DFT results

When Mg30CdZnO32 (P4/mmm) is calculated with r2SCAN, the rms thermal displacement of Mg atoms parallel to c at 298 K is 0.064 Å, the root mean square atomic displacement (Mg, ⊥ c, 298 K) is 0.064 Å, the rms thermal displacement of Cd atoms parallel to c at 298 K is 0.058 Å, the root mean square atomic displacement (Cd, ⊥ c, 298 K) is 0.058 Å, the rms thermal displacement of Zn atoms parallel to c at 298 K is 0.056 Å and the root mean square atomic displacement (Zn, ⊥ c, 298 K) is 0.073 Å.

When cesium guanidinate (Pnma) is calculated with r2SCAN+rVV10, the N a-axis RMS displacement at 298 K is 0.229 Å, the root-mean-square displacement of nitrogen atoms along b at 298 K is 0.124 Å, the rms thermal displacement of N atoms parallel to c at 298 K is 0.213 Å, the H a-axis RMS displacement at 298 K is 0.215 Å, the root-mean-square displacement of hydrogen atoms along b at 298 K is 0.167 Å and the rms thermal displacement of H atoms parallel to c at 298 K is 0.214 Å.